DFT results

At the TASK on r²SCAN geometries level, diamond (Fd-3m) with N on 0.781% of the C sites (1.4×10²¹ cm⁻³) (periodic array of neutral dopants, at the undoped r2SCAN lattice, site symmetry 3m, no spin-orbit coupling) (remark: not checked against measurements) shows a theoretical mean energy of the majority-spin N p level in the gap (above the valence band edge) of 2.19 eV, a theoretical bottom of the majority-spin N p level in the gap (above the valence band edge) of 2.00 eV, a theoretical top of the majority-spin N p level in the gap (above the valence band edge) of 2.35 eV, an in-gap N p-level filling (majority spin) of 100 % and a share on N of the majority-spin N p level in the gap of 26 %.